The reaction EtSH → SEt* + H* (by S-H scission, opening one of the surface's Si-O bonds; EtSH = ethanethiol) on a-SiO2 with a surface OH coverage of 4.1 per nm² (1.45 nm² slab cell, gas phase at 10 Pa) was studied in transition-state theory on HSE06-D3(BJ)//r²SCAN+rVV10 (remark: r2SCAN+rVV10 missed its lab check on sticking probabilities; a lower path may exist; one patch of a glass that a learned potential made; the slab has a lower form; with estimated vibrations), where its log10 of the first-order rate constant for reaction of the adsorbed species, in s⁻¹, at 250 °C equals -6.4.